Computed values

| Formula | Space group | System | Theory | Result |
|---|---|---|---|---|
| SnPtS4 | - | 2D slab | DFT-HSE06 | calculated band gap 2.2 eV |
| CdHfCl6 | R3, no. 146 | 2D slab, 1 ML | PBE+D3(BJ) | calculated smallest direct gap 3.753 eV |